First-principles data

Calculations on Al3P2As (Pmn21) with DFT (PBEsol) yield a ΔE_f of -0.52 eV per atom.
Calculations on Na2La4Ta2S11O (P1, #1) with DFT (PBEsol) yield a largest normal-mode wavenumber at the simulation cell's Brillouin-zone center of 632.0 1/cm, an energy relative to the composition-weighted average of NaLa2TaO6 and NaLa2TaS6 in their P21/c forms of 16.18 meV/atom and a hole effective mass (harmonic mean over directions) of 0.724 mₑ.
With hybrid DFT (HSE06), we obtain for V2MoCr (Fm-3m, #225) (ε_[110] = -0.75%, uniaxial) (remark: without LO-TO splitting) a highest optical phonon frequency at Γ of 324 1/cm.
With DFT (r2SCAN), we obtain for Lu2N (R-3m) (remark: without LO-TO splitting) a highest optical phonon frequency at Γ of 411 1/cm.
With rVV10, we obtain for Ga4TeSe2S (Cm) a ΔE_f of -0.52 eV per atom.
Calculations on ordered Cd0.75Mg0.25Se (R3m, #160) with DFT (r2SCAN) yield a V/N of 28.2 Å^3/atom.
With WC, we obtain for HfCr2SiC4 (P3m1, #156) a ΔE_f of 0.17 eV per atom.
Calculations on Zn2SnSiN4 (I-4, #82) with DFT (PBEsol) yield a V/N of 11.7 Å^3/atom.
Calculations on L12 Fe3Ga (under biaxial strain of +2% in the (001) plane, other dimensions fixed) with DFT (r2SCAN) yield a net spin moment of 1.84 μB/atom.
Calculations on ZrPd2Mg (Fm-3m) with DFT (r2SCAN) yield a calculated VBM–CBM gap of 0.00 eV.
With DFT (PBEsol), we obtain for Na3InP2 (Ibam, #72) (under biaxial strain of -2% in the (001) plane) (remark: without LO-TO splitting) a highest optical phonon frequency at Γ of 291 1/cm.
Calculations on NaAgAl2S4 (I-4, #82) (under biaxial strain of +1% in the (001) plane) with DFT (PBEsol) yield a calculated VBM–CBM gap of 2.25 eV.